Simulation summary

formula & symmetry & case & method & remark & result \\
\hline
OH-terminated a-MoO3 (4.1 OH/nm²) as a model for molybdenum native oxide & - & reaction [C2H3O2]* + Hf(NMe2)4 → NMe2* + [C2H3O2]Hf(NMe2)3* (Hf(NMe2)4 = tetrakis(dimethylamido)hafnium) at a full inhibitor layer of acetic acid (bound by AcOH + OH* → C2H3O2* + H2O; 4.1 per nm²), less one molecule per cell,, lateral cell area 1.46 nm², under 10 Pa of gas & transition-state theory on optB88-vdW//r2SCAN+rVV10 & not checked against measurements; from a constrained structure, not a true saddle; its electronic state is in doubt; one patch of a glass that a learned potential made; the reference layer relaxed to a lower form; with estimated vibrations & log10 of the rate constant from the adsorbed state in s⁻¹ at 250 °C 9.9 \\
amorphous InGaZnO4 of low density (4.75 g/cm³) & - & O atom (bonded to 2 In and 1 Ga; 3.71 Å from the defect) at interstitial H (charge -1; as a hydroxyl; nearest metals Ga at 2.4 Å, Zn at 2.7 Å, In at 2.7 Å, In at 2.9 Å and Ga at 2.9 Å) & HSE06 on r2SCAN geometries & such values missed their lab check; a learned potential made the glass; it may ionize in a larger cell; metals trap two of the electrons, and in HSE06 such forms are almost never as stable as charge +1 & ¹⁷O C_Q 4.58 MHz \\
reaction of adsorbed H2 with adsorbed Cl to give adsorbed HCl and adsorbed H on the Si-terminated (111) surface of CoSi2 & - & - & rev-vdW-DF2 & this method missed its lab check & energy barrier measured from the isolated adsorbed reactants 1.11 eV \\
wurtzite Al0.67Sc0.33N with Y on 8.33% of the cation sites & - & (0001) film at +3% biaxial strain, one quasi-random Al28Sc16Y4N48 cell & r2SCAN+rVV10 & - & average effective coordination number of N 3.8; mean bond length around N 1.997 angstrom \\
H_i near the Al2O3/GaN(0001) interface & - & N-face (000-1) GaN against Al2O3, interface 2, 0.8 Å into the GaN, neighbours 1 N (charge +1) or 3 Al (charge -1) & HISS & one site in one model; one charge is only metastable; the H stays a proton, with its electrons on the stack's own atoms; the same calculation in HSE06 missed its lab check & (+1/0) charge transition level above the VBM of GaN 5.13 eV \\
neutral Sr atom interacting with a neutral Nb atom in vacuum & - & lowest-energy electronic state found & scalar-relativistic r2SCAN & - & ε_HOMO(R = 2.2 Å) -3.34 eV; ε_HOMO(R = 2.4 Å) -3.32 eV; ε_HOMO(R = 2.6 Å) -3.33 eV \\
the reaction CH3CH2C* → CH3CHC* + H* on Si-terminated hexagonal MoSi2(10-11) & - & - & harmonic transition-state theory on optB88-vdW//rev-vdW-DF2 & the same calculation in rev-vdW-DF2 missed its lab check on barriers & log10(kf/s⁻¹) at 200 °C 10.2; log10(kf/s⁻¹) at 300 °C 10.6; log10(kf/s⁻¹) at 400 °C 10.9; log10 kb (s⁻¹ per site, unit coverages) at 300 °C 8.2 \\
short-circuited Mo(110)/Pca2_1-Hf0.5Zr0.5O2(001)/Mo(110) heterostructure & - & 8 cation planes thick, ordered alloy, bcc Mo strained to fit the film, abrupt single-domain model, polarization counted from cubic fluorite, with 1/6 O removed for each outermost cation at its top interface, polarized toward the top interface, at the interface that the polarization points toward & r2SCAN+rVV10 & not checked against measurements; the film reconstructed here & film–electrode spacing, measured from the outermost cations to the first electrode plane 2.52 angstrom; corrugation of the electrode plane nearest the film 0.32 angstrom; net Bader charge on the half of the electrode adjacent to the interface -0.78 e/nm²; ⟨q_Bader⟩ of the film's outermost O atoms -1.27 e; max. height of film O above the film's terminating cation layer 0.81 angstrom \\
non-crystalline SiCN hydrogenated to 21 at.% H (cell formula Si46N32C26H28) & - & one NH3 molecule, at the bottleneck of one cell, ring of 8 Si, 3 C and 5 N atoms, centered 1.33 Å from the nearest atom of the unperturbed glass, shortest contact H–H 1.70 Å & transition-state theory on r2SCAN+rVV10 & not checked against measurements; the glass is a bond-switching model; bonds of the glass change; for the intact gas, which may also react with the glass; counted from a lower form of the glass; a lower path may be missing; uncertain by an order of magnitude or more; a real film may be far more permeable & log10 permeability coefficient (mol m⁻¹ s⁻¹ Pa⁻¹) for that cell at 200 °C, dilute gas -44.3; log10 permeability coefficient (mol m⁻¹ s⁻¹ Pa⁻¹) for that cell at 400 °C, dilute gas -35.7 \\
N2 adsorbed on Cl-terminated Si(100)-(2×1) with one Cl per dimer atom & - & associative (non-dissociative) adsorption at 0.85 nm⁻² & r2SCAN+rVV10 & not checked against measurements & E_ads (negative for stable adsorption) -0.09 eV \\
gas-phase dissociative electron attachment e⁻ + WOCl4(OMe2) → WCl4(OMe2) + O⁻ & - & - & B2GP-PLYP-D3(BJ)//ωB97X-D3(BJ) & not checked against measurements & thermochemical reaction threshold ΔE(0 K) 4.92 eV \\
gaseous AlH(OMe)⁻ & - & singlet, anion of: hydrido(methoxo)aluminium & ωB97X-D3(BJ) & - & centre-to-ligand Al–H distance 1.729 angstrom; Al–O distance 1.784 angstrom; H–Al–O interatomic angle 97 degrees \\
amorphous RuO2 film on Ru(0001) bearing 3.8 OH/nm² (model of the native oxide on Ru) & - & reaction O-H* + SiMe2(NMe2)2 → O-SiMe2(NMe2)* + HNMe2 (SiMe2(NMe2)2 = bis(dimethylamino)dimethylsilane), lateral cell area: 1.57 nm² & r2SCAN+rVV10 & this method missed its lab check on barriers; a higher saddle may lie on the way; includes a change of the surface's moments; includes a rearrangement of the surface; its electronic state is in doubt; one patch of a glass that a learned potential made & energy barrier with respect to the adsorbed state 0.53 eV \\
thermal ALD of Rh on the Rh(111) surface from alternating pulses of [RhCl(CO)2]2 and O3 & - & doses: 10 Pa for 2 s then 100 Pa for 10 s, with 5 s purges & a mean-field microkinetic model on r2SCAN+rVV10//rev-vdW-DF2 (worse than guessing on published processes) & this model missed its lab check; the model has no sink for the precursor's carbon, so any that stays limits growth; the slab's lower magnetic state isn't used; no growth of Rh, with solid RhO2 favoured; that may be false, as this functional puts deposition too far uphill; a gap in growth may be false, as a full layer can jam in the model & net per-cycle Rh growth at 400 °C 0.00 atoms/nm² \\
tetragonal SrTiO3 & - & point defect Mg_Ti, q = -1, S = 1/2, approximately C1 symmetry & PBEsol on HSE06 geometries & this charge is never the stable one; some of the distortion may be the host's own & total spin population on the Mg atoms 0.00 electrons; total spin population on the O atoms 1.06 electrons; total spin population on the Sr atoms -0.01 electrons; total spin population on the Ti atoms -0.05 electrons \\
Sr2GeN2 & Cmce & r2SCAN structure, axes a < b < c & LAK & its Fermi surface is small, so slight doping could change this greatly & resistivity–mean free path product for transport along a, constant-λ approximation 160 ×10⁻¹⁶ Ω m²; ρ₀λ product along b (constant mean free path approximation) 1600 ×10⁻¹⁶ Ω m²; resistivity–mean free path product for transport along c, constant-λ approximation 425 ×10⁻¹⁶ Ω m²; product of bulk resistivity and electron mean free path ρ0λ (constant λ, conductivity averaged over directions) 325 ×10⁻¹⁶ Ω m² \\
clean W(110) & - & tricarbonyl(cycloheptatriene)molybdenum adsorbed on a full inhibitor layer of acetic acid (bound by AcOH → C2H3O2* + ½ H2; 7.4 per nm²), less one molecule per cell,, lateral cell area: 1.48 nm² & transition-state theory on optB88-vdW//r2SCAN+rVV10 & not checked against measurements; with estimated vibrations & log10 of the rate coefficient for molecular desorption in s⁻¹ at 150 °C 11.5; log10 of the rate coefficient for molecular desorption in s⁻¹ at 250 °C 12.8 \\
aqueous F⁻ attack on cluster-modeled low-k organosilicate (Si(CH3)3-OSiH3) with Si-O bond rupture & - & 3 additional explicit water molecules, 1 M etchant, associative mechanism & ωB97M-V/C-PCM//B3LYP-D4 & this method missed its lab check & effective activation Gibbs energy at 25 °C (maximum rise above the lowest preceding minimum, reactants included) 83.8 kJ mol⁻¹; log10(k_Eyring/s⁻¹) per bond at 25 °C with 1 mol/L etchant -1.9 \\
C15 Al2Ca & Fd-3m & - & TASK & not checked against measurements & total Fermi surface area, summed over both spins 24.9 Å⁻²; mean Fermi velocity vF 9.29 ×10⁵ m/s; DOS at EF 0.362 states/(eV atom) \\
methylated amorphous SiO2 (a model of SiOCH), with 2.8 Si-CH3 and 1.4 OH per nm² & - & reaction O-H* + Ru(EtCp)2 → O-Ru(EtCp)* + EtCpH (Ru(EtCp)2 = bis(ethylcyclopentadienyl)ruthenium) at a full inhibitor layer of methanesulfonic acid (bound by MeSO3H + OH* → CH3SO3* + H2O; 0.7 per nm²), 1.45 nm² cell, gas at 10 Pa & transition-state theory on ωB97M-V//r2SCAN+rVV10 & not checked against measurements; one patch of a glass that a learned potential made; the slab may have a lower form; with estimated vibrations & Arrhenius activation energy Ea with the adsorbed state as initial state, T = 250 °C 2.64 eV; log10 of the rate constant from the adsorbed state in s⁻¹ at 250 °C -12.3; decadic logarithm of the reverse reaction rate constant, k in s⁻¹, at 250 °C 6.4; Arrhenius desorption energy E_des of the gaseous product, T = 250 °C 1.14 eV; log10 of the desorption rate constant of the gaseous product in s⁻¹ at 250 °C 8.3; log10 of the probability of reaction per gas-surface collision at 250 °C -24.3 \\
cubic GaSb & F-43m & coherent twin boundary on (111), rotational twin, in-plane biaxial tension, ε = +2% & HSE06 on r2SCAN geometries & - & −eΔφ across the fault, going toward the cation face (φ = electrostatic potential) -0.003 eV \\
gaseous MoCl2(OiPr)3 & - & - & PBE0-D3(BJ) & - & shortest Mo–Cl bond distance between the central atom and a ligand 2.328 angstrom; upper end of the range of central Mo to ligand Cl distances 2.404 angstrom; shortest Mo–O bond distance between the central atom and a ligand 1.819 angstrom; upper end of the range of central Mo to ligand O distances 1.843 angstrom; intrinsic atomic orbital (IAO) charge of the central Mo atom 1.58 e; net atomic charge of the central molybdenum atom by Bader partitioning 2.44 e \\
monoclinic (P21/c) ZrO2 with Zn on 3.12% of the cation sites and compensating vacancies on 1.56% of the O sites & - & stress-free, one quasi-random Zr31ZnO63 cell & DFT-PBEsol & not checked against measurements & calculated bandgap (counting any defect levels) 3.61 eV \\
PF3(ads) on CoAl(110) with Al/Co termination & - & - & detailed balance with unit sticking on r2SCAN+rVV10//rev-vdW-DF2 & the same calculation in rev-vdW-DF2 missed its lab check on binding energies; the slab's lower magnetic state isn't used & base-10 logarithm of the desorption rate constant in s⁻¹ at 200 °C -7.7; base-10 logarithm of the desorption rate constant in s⁻¹ at 300 °C -3.5; base-10 logarithm of the desorption rate constant in s⁻¹ at 400 °C -0.6 \\
α-LaC2 & - & crystal structure from r2SCAN & HSE06 + Boltzmann transport with a constant mean free path & the same calculation in r2SCAN missed its lab check & ordinary RH (B ∥ a, B → 0, 295 K) -2.76 ×10⁻¹⁰ m³/C; low-field ordinary Hall coefficient RH at 295 K for B ∥ c -2.83 ×10⁻¹⁰ m³/C; orientation-averaged normal Hall coefficient at 295 K (low field, negative for n-type conduction) -2.79 ×10⁻¹⁰ m³/C \\
gas-phase dissociative ionization e⁻ + GaMeEt → GaMe⁺ + C2H5 + 2 e⁻ & - & - & CCSD(T)//ωB97X-D3(BJ) & not checked against measurements & thermochemical reaction threshold ΔE(0 K) 9.07 eV \\
vacuum-separated HfO2 (101) slab containing 8 cation planes and constructed from the non-centrosymmetric orthorhombic structure (space group Pca2_1) & - & polar axis ∥ c, double-sided NH3 adsorption at 3 per 36 Å² per face & r2SCAN+rVV10 & not checked against measurements; it may have no barrier to the lower form; some molecules are loosely bound and turn easily; sensitive to the arrangement of H; only metastable; the k-mesh can miss a band edge & ionization potential (IP) on the positive-polarization side 2.69 eV; ionisation potential at the negatively polarised face 5.19 eV; depth of the conduction band minimum below the vacuum level of the positive polar face 0.93 eV; EA (negative polar face) 3.43 eV; calculated bandgap (counting any surface states) 1.76 eV \\
B4 ZnO & - & Va_Zn–Va_O pair, lowest-energy configuration for each charge state & DD-r2SCAN & not checked against measurements & lowest principal elastic dipole moment at charge 0 (positive sign: defect expands the lattice) 6.8 eV; second-largest principal component of the elastic dipole tensor for charge state 0 (positive if the defect expands the lattice) 8.2 eV; elastic dipole tensor, max. principal value (q = 0, > 0 for expansion) 8.5 eV \\
rutile TiO2 with 1 La_Ti and 1 H_i per 16-f.u. cell & - & most stable configuration found, fully relaxed cell, P1 symmetry, parent rutile axes a ≤ b, monodomain response at 0 K and fixed strain & r2SCAN+rVV10 with PBEsol's Born charges and ε∞ & this method missed its lab check; the rutile cell is partly reconstructed; the rutile cell can't hold a distortion that may lower it; the cell is polar, so this may be a frozen ferroelectric's response; undoped rutile TiO2 comes out much too soft & minimum eigenvalue of the total (electronic + ionic) dielectric tensor 109; median eigenvalue of the static permittivity tensor εs 174; static dielectric constant κ along the highest-permittivity principal axis 231 \\
ZB GaAs & - & point defect N_i, charge 0, spin 1/2, about C2v symmetry, nucleus: Ga with 1 N at 1.92 Å and 3 As at 2.42 to 2.56 Å, 3.01 Å from the atom with the most spin, mean of 2 alike & DFT-HSE06 & the isotropic part lacks core polarization & gallium-69 hyperfine parameter along the principal axis of weakest coupling 134 MHz; ⁶⁹Ga principal hyperfine coupling constant (second largest in magnitude) 134 MHz; ⁶⁹Ga principal hyperfine coupling constant (largest in magnitude) 151 MHz \\
C & Fd-3m & interstitial B, charge -1 & DFT-PBEsol & from a small supercell, whose images affect the defect strongly & nearest-neighbor B–C distance (2 C atoms) 1.58 angstrom; longitudinal force constant ΦL(B–C) for the 2 C atoms nearest to B 16.3 eV/Å²; B–C distance (3rd nearest C atom) 1.58 angstrom; k_stretch(B–C) for the 3rd nearest C 14.7 eV/Å²; distance between B and its 4th closest C neighbour 1.61 angstrom; B–C stretching force constant for the 4th nearest C atom 12.3 eV/Å² \\
amorphous In-Ga-Zn-O (In:Ga:Zn = 1:1:4) & - & O atom (neighbours Ga at 1.82 Å (which has 3 O), Ga at 1.89 Å (4 O), Zn at 2.03 Å (5 O); 2.74 Å from the defect) at an O vacancy (charge +1; the missing O was bonded to 1 In, 1 Ga and 1 Zn; nearest metals Ga at 1.7 Å, In at 2.1 Å, Zn at 2.4 Å, In at 3.5 Å and In at 3.5 Å) & HSE06 on r2SCAN geometries & a learned potential made the glass; it may ionize in a larger cell; this form is never the stable one in HSE06 & s-orbital spin population in the atom's PAW sphere 0.011 electrons; atomic p spin population (PAW sphere) 0.051 electrons \\